Calculated properties

With r²SCAN, we obtain for an extra Y atom in hydrogenated amorphous silicon nitride (SiN:H) with 20% H (charge +1, mean over cells) (remark: not checked against measurements; the glass is a bond-switching model; a lower path may be missing) an effective migration barrier over 10 Å, measured from the lowest site of 4.00 eV.
Calculations on an extra Zn atom in amorphous SiO2 of ordinary density, built by bond switching (charge 0, mean over cells) with DD-PBE0 on r2SCAN geometries (remark: not checked against measurements; the glass is a bond-switching model) yield an effective migration barrier over 10 Å, measured from the lowest site of 1.21 eV.